Relaxed structures from a DFT study of Hf on Si's site near the interface of monoclinic HfO2(001) on amorphous SiO2

They can include metastable forms and reference structures, such as a clean host or a free molecule. Learned potentials proposed many of the starting structures, and made any amorphous part.

A periodic cell (Hf101O356Si77), relaxed in HSE06:
534
Lattice="11.5873 11.5557 0 -11.3424 11.5557 0 0 0 26.6217" pbc="T T T"
O 0.508 4.093 0.027
O -1.11 1.921 0.136
O 2.886 8.633 0.075
O -3.525 8.828 0.119
O 7.924 8.825 0.114
O 3.446 11.318 0.093
O -0.844 13.383 0.109
O 0.642 15.622 0.055
O 2.952 20.145 0.108
O 1.185 6.741 0.223
O -7.855 11.109 0.194
O 1.239 18.259 0.183
O -5.221 15.565 0.279
O 6.29 15.709 0.318
O -1.83 5.315 0.498
O 0.599 9.31 0.517
O 2.902 13.848 0.516
O -1.727 16.839 0.53
O 0.684 20.851 0.526
O 7.551 11.803 0.633
O -3.88 11.88 0.557
O -8.593 13.932 0.603
O 5.465 6.981 0.72
Hf -5.744 11.351 0.722
Hf 5.666 11.39 0.69
O -6.021 7.027 0.759
Hf 3.55 6.768 0.907
Hf -1.463 9.022 0.994
Hf 3.664 18.322 0.955
Hf -1.367 20.567 0.972
Hf 0.749 2.221 1.173
Hf 0.906 13.78 1.226
Hf -3.638 16.021 1.226
Hf -3.695 4.477 1.254
Hf 9.216 12.336 1.423
Hf -2.223 12.351 1.399
Hf -6.709 14.718 1.368
Hf 4.854 14.743 1.4
Hf 0.124 5.575 1.581
Hf -9.053 10.051 1.579
Hf 2.404 10.087 1.552
Hf 0.228 17.127 1.586
Hf -4.637 7.968 1.686
Hf 6.808 7.969 1.676
O -10.145 11.848 1.726
O 3.617 4.918 1.774
O 1.317 11.863 1.784
O 8.405 14.232 1.848
O -3.021 14.256 1.822
O 3.738 16.446 1.767
O -5.57 9.728 1.93
O 5.836 9.708 1.884
O -0.84 7.347 2.008
O -0.737 18.9 1.999
O -5.909 12.986 2.303
O -1.347 10.697 2.405
O 10.111 10.676 2.405
O 5.582 12.997 2.373
O 0.896 3.758 2.524
O -3.721 6.158 2.461
O 1.022 15.324 2.546
O -3.614 17.706 2.451
O -8.174 8.333 2.583
O 3.274 8.338 2.557
O -0.644 1.724 2.729
O -2.847 8.662 2.732
O 8.596 8.657 2.72
O -0.525 13.293 2.742
O 1.647 6.255 2.838
O -7.624 10.921 2.847
O 3.854 10.953 2.782
O -5.047 15.573 2.815
O 6.414 15.571 2.834
O 1.79 17.819 2.812
O -1.156 5.101 3.214
O 3.657 14.401 3.231
O -1.022 16.666 3.24
O 1.243 9.729 3.269
O -3.239 12.1 3.257
O 8.251 12.103 3.302
O -7.776 14.416 3.258
O 1.36 21.278 3.289
O -5.578 7.563 3.495
O 5.87 7.564 3.481
Hf -11.133 11.545 3.639
Hf 2.612 4.615 3.698
Hf -1.97 6.96 3.714
Hf 4.828 9.336 3.745
Hf 0.336 11.55 3.655
Hf 7.262 13.845 3.7
Hf -4.204 13.853 3.677
Hf 2.736 16.166 3.695
Hf -1.86 18.515 3.708
Hf -6.625 9.332 3.778
Hf -7.386 12.596 4.035
Hf 4.088 12.602 4.034
Hf -0.607 3.339 4.145
Hf 1.763 7.921 4.128
Hf -2.806 10.302 4.102
Hf 8.659 10.287 4.104
Hf 1.884 19.47 4.142
Hf -5.156 5.677 4.184
Hf -0.492 14.9 4.159
Hf -5.037 17.231 4.171
O -9.418 12.344 4.402
O 2.056 12.337 4.415
O -2.61 3.03 4.513
O 4.312 5.385 4.487
O -4.809 10.01 4.483
O 6.645 10.016 4.461
O -2.497 14.574 4.513
O 4.436 16.936 4.489
O -0.244 7.549 4.572
O -0.126 19.107 4.565
O -0.927 10.551 5.046
O 10.543 10.551 5.044
O -5.49 12.869 5.014
O 5.976 12.863 5.044
O 1.301 3.629 5.095
O -3.253 5.926 5.118
O 1.421 15.188 5.103
O -3.135 17.479 5.113
O -7.825 8.241 5.172
O 3.636 8.243 5.156
O -0.318 1.461 5.332
O 4.371 10.713 5.348
O -0.191 13.017 5.339
O 2.063 6.07 5.419
O -2.512 8.379 5.38
O -7.08 10.711 5.377
O -4.744 15.329 5.381
O 6.727 15.326 5.391
O 2.183 17.625 5.414
O -2.394 19.934 5.372
O -0.967 4.381 5.947
O 1.359 8.967 5.916
O -3.187 11.312 5.917
O 8.276 11.285 5.931
O -7.754 13.579 5.911
O 3.714 13.599 5.904
O 1.483 20.508 5.931
O 5.952 6.589 6.048
O -0.852 15.93 5.959
O -5.512 6.589 6.056
Hf 1.584 1.732 6.283
Hf -2.98 4.051 6.347
Hf -0.614 8.616 6.345
Hf -5.182 10.956 6.307
Hf 6.275 10.955 6.295
Hf 1.714 13.29 6.286
Hf -2.868 15.606 6.346
Hf -0.494 20.171 6.343
Hf 3.926 6.353 6.376
Hf 4.047 17.906 6.382
Hf 3.101 9.649 6.744
Hf -1.441 11.973 6.714
Hf 10.023 11.968 6.71
Hf -6.034 14.302 6.712
Hf 5.437 14.3 6.722
Hf 0.768 5.061 6.787
Hf -3.767 7.344 6.795
Hf -8.362 9.649 6.756
Hf 0.888 16.614 6.79
Hf -3.649 18.898 6.79
O -9.337 11.436 7.038
O 2.134 11.441 7.043
O 4.362 4.526 7.14
O -4.744 9.123 7.116
O 6.712 9.118 7.104
O -2.371 13.791 7.138
O 9.091 13.786 7.133
O 4.489 16.084 7.147
O -0.15 6.853 7.24
O -0.033 18.405 7.236
O -0.591 10.276 7.645
O -0.467 21.828 7.644
O 1.646 3.349 7.709
O -5.139 12.605 7.655
O 6.328 12.599 7.662
O 1.769 14.906 7.714
O -2.894 5.652 7.769
O -7.466 7.952 7.776
O 3.998 7.956 7.766
O -2.775 17.206 7.768
O 0.101 1.285 7.947
O -6.679 10.512 7.946
O 4.783 10.514 7.932
O 0.224 12.841 7.95
O 2.449 5.911 8.042
O -2.11 8.187 8.039
O -4.325 15.176 7.99
O 7.144 15.175 7.994
O 2.569 17.466 8.04
O -1.99 19.744 8.033
O 2.003 9.296 8.506
O -2.524 11.631 8.517
O 8.95 11.634 8.521
O -7.062 13.985 8.538
O 4.399 13.982 8.539
O 2.131 20.855 8.516
O -0.313 4.702 8.615
O -0.191 16.259 8.618
O -4.798 7.03 8.683
O 6.664 7.031 8.679
Hf -5.796 8.802 8.95
Hf 5.667 8.804 8.941
Hf -10.379 11.11 8.876
Hf 1.088 11.109 8.875
Hf -3.433 13.426 8.903
Hf 8.034 13.422 8.903
Hf 3.324 4.204 8.973
Hf 3.446 15.759 8.976
Hf -1.232 6.508 9.07
Hf -1.112 18.065 9.068
Hf 4.825 12.148 9.288
Hf -6.642 12.151 9.288
Hf 0.158 2.891 9.373
Hf -4.365 5.201 9.435
Hf -2.089 9.828 9.362
Hf 9.377 9.827 9.361
Hf 0.28 14.446 9.375
Hf -4.244 16.758 9.435
Hf 2.491 7.551 9.454
Hf 2.615 19.105 9.459
O -4.073 9.53 9.74
O 7.39 9.536 9.731
O -8.638 11.815 9.664
O 2.828 11.809 9.667
O -1.828 2.437 9.868
O 0.529 7.096 9.928
O -1.707 13.99 9.872
O -6.248 16.448 9.861
O 5.217 16.445 9.865
O 0.65 18.654 9.923
O -0.21 10.132 10.201
O -0.086 21.687 10.203
O 2.02 3.179 10.304
O -4.757 12.398 10.254
O 6.709 12.396 10.257
O 2.141 14.735 10.306
O -2.503 5.372 10.393
O -7.037 7.735 10.395
O 4.426 7.736 10.389
O -2.381 16.931 10.396
O 0.464 0.99 10.549
O -6.324 10.227 10.523
O 5.139 10.228 10.516
O 0.588 12.545 10.546
O -4.006 14.847 10.529
O 7.46 14.844 10.53
O 2.835 5.6 10.639
O 2.957 17.156 10.638
O -1.77 7.909 10.736
O -1.649 19.468 10.73
O 2.113 8.831 11.107
O -2.494 10.948 11.14
O 8.973 10.947 11.142
O -7.025 13.178 11.068
O 4.44 13.179 11.066
O 2.236 20.384 11.111
O -0.21 3.87 11.251
O -0.09 15.425 11.252
O -4.747 6.118 11.521
Hf -9.023 12.767 11.526
Hf 2.443 12.765 11.526
O -4.626 17.674 11.516
Hf -2.247 3.625 11.583
Hf 4.711 5.923 11.627
Hf -4.402 10.456 11.611
Hf 7.063 10.458 11.606
Hf -2.125 15.183 11.586
Hf 4.835 17.478 11.63
Hf 0.118 8.245 11.714
Hf 0.239 19.801 11.71
Hf -0.707 11.529 11.831
Hf 10.759 11.528 11.836
Hf -5.214 13.755 11.794
Hf 6.251 13.755 11.795
Hf -7.612 9.466 11.904
Hf 3.853 9.466 11.9
Hf 1.556 4.591 12.031
Hf 1.676 16.147 12.032
O -8.442 11.141 12.342
O 3.026 11.141 12.344
Hf -3.053 7.031 12.394
O -3.941 8.758 12.387
O 7.523 8.758 12.377
Hf -2.932 18.586 12.388
O -6.331 15.416 12.491
O 5.133 15.416 12.493
O 1.466 6.872 12.581
O 1.586 18.426 12.579
O -0.441 9.834 12.71
O -0.318 21.387 12.711
O 2.545 2.892 12.846
O -1.704 13.204 12.793
O 9.76 13.205 12.795
O 2.665 14.448 12.845
O -4.137 12.228 12.879
O 7.329 12.23 12.88
O -7.456 7.704 13
O 4.011 7.704 12.995
O -3.726 14.626 13.036
O 7.739 14.629 13.036
O -2.116 4.944 13.083
O -6.01 10.511 13.096
O 5.458 10.514 13.091
O 0.818 12.21 13.146
O -1.993 16.497 13.092
O -0.977 7.067 13.179
O -10.647 12.213 13.155
O -0.859 18.623 13.171
O 3.289 5.388 13.276
O 3.409 16.943 13.275
Si -7.344 14.668 13.544
Si 4.117 14.668 13.544
O 0.472 4.773 13.649
Si 2.723 6.881 13.593
O -6.557 13.162 13.598
O 4.903 13.163 13.597
Si -3.091 13.261 13.64
Si 8.373 13.264 13.642
Si 2.841 18.436 13.592
O 0.593 16.329 13.65
Si -0.878 5.576 13.935
Si -0.754 17.137 13.936
Si -6.305 11.618 14.24
Si 5.16 11.619 14.237
O 1.615 9.83 14.27
O 1.737 21.391 14.274
O -3.38 6.929 14.376
O -3.268 18.486 14.369
Si -10.632 11.291 14.473
Si 0.833 11.287 14.463
O 2.32 7.416 15.069
O -0.67 11.021 15.056
O 10.79 11.022 15.055
O -7.541 11.082 15.086
O 3.93 11.071 15.085
O -7.449 15.066 15.061
O 4.007 15.069 15.06
O 2.435 18.972 15.066
O -3.136 13.243 15.262
O 8.326 13.253 15.265
O -5.2 11.818 15.388
O 6.263 11.831 15.385
O -1.053 5.368 15.533
Si 1.631 8.809 15.54
O -0.912 16.954 15.539
Si 1.751 20.366 15.54
O -2.479 9.105 15.566
O 8.98 9.097 15.569
O -9.833 11.97 15.731
O 1.636 11.975 15.712
Si -3.214 7.66 15.783
Si -3.112 19.213 15.779
O 0.087 8.651 15.964
Si -1.093 9.775 16.013
O 0.207 20.211 15.962
Si -0.978 21.33 16.011
Si -4.441 12.956 16.23
Si 7.016 12.971 16.228
Si -8.561 11.142 16.317
Si 2.9 11.146 16.307
O -4.664 7.869 16.439
O 6.776 7.873 16.423
O -5.33 14.311 16.431
O 6.129 14.328 16.425
Si -6.725 15.15 16.488
Si 4.732 15.163 16.486
O -8.998 9.61 16.685
O 2.464 9.616 16.683
O 4.779 5.173 16.766
O 4.891 16.744 16.757
O -2.408 6.884 16.987
O -2.326 18.424 16.986
Si -1.189 5.833 17.07
Si -1.081 17.405 17.078
O -1.206 10.333 17.507
O 10.247 10.336 17.503
O -7.785 14.536 17.527
O 3.673 14.554 17.53
O 0.181 6.542 17.558
O -6.868 7.743 17.647
O 4.575 7.731 17.638
O -7.925 11.891 17.586
O 3.519 11.909 17.574
O 0.255 18.153 17.598
O -4.115 12.351 17.69
O 7.33 12.372 17.694
Si -5.357 8.335 17.8
Si 6.076 8.359 17.776
O 6.32 9.945 17.839
Si 4.22 6.168 17.92
O -5.121 9.919 17.896
Si 4.327 17.743 17.906
O 2.646 5.997 18.143
O 2.744 17.626 18.083
O -1.424 4.665 18.211
O -1.292 16.219 18.206
Si -8.231 13.264 18.397
Si 3.205 13.279 18.384
O 1.54 1.731 18.733
Si -4.4 11.109 18.719
Si 7.038 11.112 18.7
O 1.634 13.32 18.718
Si 1.218 6.366 18.775
Si 1.332 17.942 18.773
Si -1.373 10.605 19.073
Si 10.073 10.607 19.068
O 5.02 5.694 19.238
O -4.807 7.7 19.2
O 6.628 7.78 19.198
O 5.081 17.239 19.24
O -2.966 10.717 19.373
O 8.476 10.724 19.357
O 10.892 11.941 19.445
O -0.573 11.95 19.442
O 1.335 7.723 19.623
Si -0.74 4.378 19.684
O 0.663 5.187 19.729
O -7.314 13.316 19.71
O 4.109 13.3 19.704
Si -0.589 15.946 19.674
O 0.843 16.7 19.679
O 1.43 19.259 19.687
Si 0.41 1.475 19.866
O -0.696 9.404 19.926
O -5.461 11.435 19.884
O 5.957 11.401 19.86
Si 0.521 13.047 19.867
O -0.599 20.957 19.921
O -0.423 2.838 20.011
Si -5.334 6.431 20.049
O -0.327 14.403 20.034
Si 6.154 6.495 20.05
O -4.106 5.43 20.299
O -3.908 17.121 20.292
Si 0.745 8.924 20.496
O -9.647 10.12 20.474
O 1.839 10.128 20.456
Si 0.833 20.486 20.519
Si 4.953 12.349 20.687
Si -6.483 12.364 20.708
O -1.68 4.862 20.909
O -1.483 16.529 20.894
O -10.139 12.551 21.219
O 1.324 12.559 21.209
Si -3.148 5.01 21.529
O -6.007 6.813 21.481
O 5.456 6.843 21.48
O -7.633 11.52 21.51
O 5.971 13.267 21.522
Si -2.96 16.636 21.502
Si -9.233 11.236 21.583
Si 2.214 11.239 21.588
O 3.817 11.547 21.554
O -5.485 13.269 21.591
O -6.032 15.769 21.944
O 0.568 8.479 22.048
O -3.494 15.165 21.987
O 5.343 15.743 21.995
O 7.87 15.154 22.146
O 0.634 20.097 22.082
Si -4.975 14.599 22.324
Si 6.374 14.555 22.382
Si 5.039 5.696 22.543
O -3.18 6.204 22.645
Si 5.155 17.249 22.57
O -3.047 17.745 22.7
O 1.734 10.603 23.022
O 3.531 5.763 23.063
O -9.676 10.624 23.051
O 3.666 17.379 23.116
Si 0.762 9.33 23.407
Si 0.87 20.947 23.433
O -5.453 5.833 23.848
O -5.362 17.393 23.847
O 6.185 14.028 23.91
O -5.007 14.226 23.915
Si -4.06 6.609 23.959
O -0.67 9.814 23.95
Si -3.962 18.146 23.994
O -0.523 21.531 23.969
O -7.465 12.992 24.068
O -4.341 8.166 24.241
O 1.707 4.527 24.332
O 7.088 8.145 24.266
O -1.208 12.245 24.339
O -0.488 3.116 24.415
O 10.01 12.357 24.366
O -0.109 14.529 24.418
O 1.818 16.223 24.359
Si 3.2 5.105 24.515
O -3.165 10.389 24.495
O 8.266 10.358 24.491
O 1.342 8.402 24.595
O 3.657 12.977 24.593
Si 3.329 16.714 24.562
O 1.42 19.993 24.611
Si -6.376 14.016 24.715
O -0.664 5.636 24.759
Si -1.644 10.753 24.808
Si 9.754 10.821 24.819
O -0.651 17.037 24.764
Si 4.931 13.979 24.906
O -7.184 15.4 24.87
O 4.258 15.434 24.928
Si 0.297 4.385 25.046
Si 0.444 15.903 25.069
Si -0.603 1.737 25.204
Si -0.248 13.159 25.211
O -3.279 6.033 25.254
Si -4.173 9.397 25.294
Si 7.253 9.388 25.303
O -3.217 17.557 25.311
O 0.912 1.223 25.57
O 3.402 6.139 25.683
O -5.498 10.178 25.718
O 5.929 10.182 25.724
Hf -8.443 12.59 25.73
O 1.253 12.625 25.677
O 3.548 17.748 25.723
Si -1.761 6.253 25.765
Si -1.674 17.752 25.783
O -1.325 7.761 26.017
Si 2.887 12.646 25.983
O -1.226 19.266 25.999
Si 1.379 8.215 26.193
O -6.338 13.298 26.222
Si 1.451 19.747 26.204
O -1.488 10.756 26.426
O 9.946 10.783 26.432
O 5.329 13.382 26.378
